{"compound": "KMnMoF6", "space_group": "F-43m", "method": "r²SCAN", "formation energy [eV/atom]": -2.82}
{"compound": "ThSn2O6", "space_group": "C2/m", "method": "r2SCANh", "formation energy [eV/atom]": -2.57}
{"compound": "rhombohedral K2Co2O5", "space_group": "R32", "method": "r2SCAN+U", "formation energy [eV/atom]": -1.21}
{"compound": "cubic Mg3CoO4", "space_group": "Pm-3m", "method": "PBE+U", "formation energy [eV/atom]": -2.51}
{"compound": "Na2Li4MgBeAl2S8", "space_group": "P1", "system": "no spin", "method": "r2SCANh", "formation energy [eV/atom]": -1.44}
{"compound": "rhombohedral Mg2FeSnO6", "space_group": "R3", "method": "r2SCAN+U", "formation energy [eV/atom]": -2.18}
{"compound": "monoclinic AgTaCl7", "space_group": "P2_1/m", "method": "r2SCAN+rVV10", "formation energy [eV/atom]": -1.26}
{"compound": "Mg3Au", "space_group": "P213", "method": "r²SCAN", "formation energy [eV/atom]": -0.15}
{"compound": "HBr2", "space_group": "C2/m", "method": "r2SCAN+rVV10", "formation energy [eV/atom]": -0.17}
{"compound": "monoclinic PbSn2ClF5", "space_group": "Cm", "method": "r2SCAN+rVV10", "formation energy [eV/atom]": -2.31}
{"compound": "Hf4Os7Ge6", "space_group": "Im-3m", "method": "PBE", "formation energy [eV/atom]": -0.42}
{"compound": "monoclinic Ba2Cd(CN)6", "space_group": "C2", "method": "r²SCAN", "formation energy [eV/atom]": -0.14}
{"compound": "Pt5P2", "space_group": "C2/c", "system": "no spin", "method": "PBE", "formation energy [eV/atom]": -0.27}
{"compound": "CsRb2KS4", "space_group": "Pmm2", "method": "r2SCAN+rVV10", "formation energy [eV/atom]": -1.09}
{"compound": "Li8Al4As", "space_group": "R3m", "method": "PBE", "formation energy [eV/atom]": -0.31}
{"compound": "monoclinic CdSb", "space_group": "P2_1/c", "method": "r²SCAN", "formation energy [eV/atom]": -0.08, "expt.": "CdSb (Pbca): formation enthalpy -14.4 kJ/mol (298 K)"}